DFT results

Within PBE0-D3(BJ), the gas-phase reaction Cr(OAc)3 → Cr(OAc)2 + OAc (remark: not checked against measurements) is found to have a bond dissociation enthalpy (BDE) at 298 K of 325.7 kJ/mol and a reaction entropy at 298 K and 1 bar of 196 J/(mol K).

Within CCSD(T)//PBE0-D3(BJ), the gas-phase reaction SiMe3Et → SiMe2Et + Me is found to have a bond dissociation enthalpy (BDE) at 298 K of 383.8 kJ/mol.

the gas-phase reaction HfH3 → HfH2 + H was studied in ωB97M(2)//PBE0-D3(BJ) (remark: not checked against measurements), where its bond dissociation enthalpy (BDE) at 298 K equals 315.2 kJ/mol.

the gas-phase reaction GaCl2(OPh) → GaCl2 + OPh was studied in CCSD(T)//PBE0-D3(BJ) (remark: not checked against measurements), where its bond dissociation enthalpy (BDE) at 298 K equals 297.3 kJ/mol.

Within r²SCAN-D4//PBE0-D3(BJ), the gas-phase reaction AlMe2(OEt) → AlMe2 + OEt (remark: not checked against measurements) is found to have a bond dissociation enthalpy (BDE) at 298 K of 457.0 kJ/mol.

Within r²SCAN-D4//PBE0-D3(BJ), the gas-phase reaction GeMe3(NEt2) → GeMe3 + NEt2 (remark: not checked against measurements) is found to have a bond dissociation enthalpy (BDE) at 298 K of 279.0 kJ/mol.

Within ωB97M(2)//PBE0-D3(BJ), the gas-phase reaction Hf(nPr)4 → Hf(nPr)3 + nPr (remark: not checked against measurements) is found to have a bond dissociation enthalpy (BDE) at 298 K of 327.4 kJ/mol.

the gas-phase reaction MnCp(C2H4)(CO)2 → MnCp(C2H4)(CO) + CO was studied in ωB97M-V//PBE0-D3(BJ) (remark: this method missed its lab check; unsure, as CCSD(T) disagrees), where its bond dissociation enthalpy (BDE) at 298 K equals 129.0 kJ/mol, its Gibbs free energy of reaction at 298 K and 1 bar equals 75 kJ/mol, its Gibbs free energy of reaction at 500 K and 1 bar equals 38 kJ/mol and its Gibbs free energy of reaction at 700 K and 1 bar equals 2 kJ/mol.

the gas-phase reaction AsH2(NHtBu) → AsH2 + NHtBu was studied in PBE0-D3(BJ) (remark: not checked against measurements), where its bond dissociation enthalpy (BDE) at 298 K equals 240.6 kJ/mol and its reaction entropy at 298 K and 1 bar equals 175 J/(mol K).

Within PBE0-D3(BJ), the gas-phase reaction Ti(NMe2)4 → Ti(NMe2)3 + NMe2 (remark: not checked against measurements) is found to have a bond dissociation enthalpy (BDE) at 298 K of 316.2 kJ/mol and a reaction entropy at 298 K and 1 bar of 190 J/(mol K).

Within CCSD(T)//PBE0-D3(BJ), the gas-phase reaction ZrCl4(thf) → ZrCl4 + THF (thf: tetrahydrofuran) (remark: not checked against measurements) is found to have a bond dissociation enthalpy (BDE) at 298 K of 93.3 kJ/mol.

the gas-phase reaction In(vinyl)3 → In(vinyl)2 + vinyl was studied in PBE0-D3(BJ) (remark: not checked against measurements), where its bond dissociation enthalpy (BDE) at 298 K equals 291.2 kJ/mol and its reaction entropy at 298 K and 1 bar equals 184 J/(mol K).

Within CCSD(T)//PBE0-D3(BJ), the gas-phase reaction GeMe3(OCH2CF3) → GeMe3 + OCH2CF3 (remark: not checked against measurements) is found to have a bond dissociation enthalpy (BDE) at 298 K of 416.8 kJ/mol.

Within ωB97M(2)//PBE0-D3(BJ), the gas-phase reaction ZrH(NMe2)3 → ZrH(NMe2)2 + NMe2 (remark: not checked against measurements) is found to have a bond dissociation enthalpy (BDE) at 298 K of 390.7 kJ/mol.

the gas-phase reaction CH4 → CH3 + H was studied in r²SCAN-D4//PBE0-D3(BJ), where its bond dissociation enthalpy (BDE) at 298 K equals 419.3 kJ/mol.

Within PBE0-D3(BJ), the gas-phase reaction SnMe3(OH) → SnMe3 + OH (remark: not checked against measurements) is found to have a bond dissociation enthalpy (BDE) at 298 K of 385.3 kJ/mol and a reaction entropy at 298 K and 1 bar of 138 J/(mol K).